Calculated properties

transition-state theory with Eckart tunneling on r²SCAN-D4//ωB97X-D3(BJ) predicts that Ir(CH2CHCH2)(CO)2 + HI → IrH(CH2CHCH2)I(CO)2 (gas phase, oxidative addition) (remark: the same calculation in ωB97M-V missed its lab check on rates; overstated, as the saddle lies below the reactants; may be far slower at low pressure) has a log10(k∞/cm³ molecule⁻¹ s⁻¹) at 100 °C of -9.9, a log10(k∞/cm³ molecule⁻¹ s⁻¹) at 200 °C of -10.6, a log10(k∞/cm³ molecule⁻¹ s⁻¹) at 300 °C of -11.1 and a log10(k∞/cm³ molecule⁻¹ s⁻¹) at 400 °C of -11.4.
rev-vdW-DF2 predicts that Mg_S in free-standing monolayer 2H-WS2 (remark: such values missed their lab check) has a trap level Et − Ev (+1/+2) of -0.58 eV, a trap depth Ec − Et (+1/+2) of 2.45 eV, a position of the +2/+1 defect transition level relative to E_vac of -6.51 eV, a trap level Et − Ev (0/+1) of 0.50 eV, a donor ionization energy (0/+1) of 1.36 eV and a position of the +1/0 defect transition level relative to E_vac of -5.43 eV.
DFT-HSE06 gives an interstitial Al atom (Al_i) in zincblende InP (at the energy minimum of the migration path) (remark: a rival form or path lies close; the same calculation in r2SCAN missed its lab check) an isotropic elastic dipole in charge state +1 with the Fermi level at the VBM (positive for lattice expansion) of 9.7 eV.
DFT-HSE06 predicts that Sr on Al's site in wurtzite AlN (P63mc) (charge 0, spin 1/2, about Cs symmetry, nucleus: Al with 4 N at 1.85 to 1.90 Å, 1.9 Å from the atom with the most spin, mean of 2 alike) (remark: the sign means little, as η is near 1) has a quadrupole coupling constant CQ(²⁷Al) of 6.18 MHz and a η of 0.95.
DFT-r2SCAN gives a Ga atom (bonded to 5 O; 3.29 Å from the defect) at an O vacancy holding one H (charge -1; as H on metal; the missing O was bonded to 2 Ga and 1 Zn; nearest metals Ga at 1.7 Å, Zn at 2.0 Å, Ga at 2.5 Å, Zn at 3.0 Å and Ga at 3.1 Å) in amorphous ternary oxide containing gallium and zinc in a mole ratio of 2 to 1 (remark: such values missed their lab check; a learned potential made the glass; metals trap two of the electrons) a NQCC C_Q for Ga-71 of 10.7 MHz and a quadrupole asymmetry parameter η of 0.80.
PBE0-D3(BJ)//ωB97X-D3(BJ) gives the protolytic elimination of HF from Mo(CH3O)2F4 + CH3OH to form Mo(CH3O)3F3 in the gas phase (remark: the same calculation in ωB97M-V missed its lab check on activation energies) a ΔH‡(298 K) relative to separated reactants on the singlet surface of 40.8 kJ/mol.
r²SCAN ΔSCF predicts that an O atom (neighbours In at 2.07 Å (which has 4 O), In at 2.11 Å (5 O), In at 2.14 Å (5 O); 2.1 Å from the defect) at an O vacancy (charge +2; the missing O was bonded to 4 In; nearest metals In at 2.2 Å, In at 2.6 Å, In at 2.7 Å, In at 2.8 Å and In at 3.6 Å) in a-In2O3 (remark: not checked against measurements; a learned potential made the glass; includes a lasting rearrangement of the glass; without the cell's charged background, about 0.2 eV higher per unit of positive charge) has an O 1s binding energy relative to the average for oxygen in the defect-free film of 0.55 eV.
HSE06 ΔSCF on r²SCAN+rVV10 geometries gives a C atom (bonded to 2 H and 2 C; one of 2 alike) of intact adsorbed trimethyl(pyrrolidino)silane on anatase TiO2(001) hydroxylated to 4.7 terminal OH groups/nm² (areal coverage of 0.78 per square nanometer) (remark: its lab check passed, but had no case like this; the real surface's full reconstruction is left out; at best metastable, as a reacted form is lower) a BE(C 1s) relative to E_vac of the surface prior to adsorption (single-line experimental calibration) of 290.11 eV.
r²SCAN ΔSCF predicts that B incorporated on the Ga sublattice complexed with a N interstitial (B_Ga–N_i) in hexagonal GaN (charge +3, atom: B with 3 N at 1.45 to 1.47 Å, part of the defect) (remark: such values missed their lab check, which had only other elements) has a B 1s core-level shift with respect to B_Ga in the 0 charge state of 0.91 eV, a B 1s initial-state CLS vs. B_Ga (q = 0) of 0.85 eV and a final-state contribution to the B 1s core-level shift relative to B on the Ga site in charge state 0 of 0.06 eV.
G0W0@ωB97X-D3(BJ)//ωB97X-D3(BJ) gives gaseous GeMeF (name: fluoro(methyl)germanium) a binding energy of occupied level 1, counted from the highest, with levels of like energy grouped of 9.4 eV, a binding energy of occupied level 2, counted from the highest, with levels of like energy grouped of 13.3 eV, a binding energy of occupied level 3, counted from the highest, with levels of like energy grouped of 14.1 eV, a binding energy of occupied level 4, counted from the highest, with levels of like energy grouped of 14.7 eV and a binding energy of occupied level 5, counted from the highest, with levels of like energy grouped of 17.4 eV.
PW6B95-D3(BJ)//ωB97X-D3(BJ) gives the gas-phase protolysis ScCp2Cl + HCOOH → Sc(HCOO)CpCl + CpH (remark: the same calculation in ωB97M-V missed its lab check on activation energies) a ΔH‡(298 K) relative to separated reactants on the singlet surface of -16.2 kJ/mol.
r²SCAN+rVV10 gives AlInS2Se in a single α-In2Se3-type layer with bottom-up stacking S, Al, Se, In, S (polar form: fourfold metal down, structure: reversed, fourfold metal up, lattice of the polar form) (remark: not checked against measurements) an energy relative to the polar phase of 148.70 meV per 5-atom cell and a ΔV (vacuum above minus vacuum below) of 1.561 V.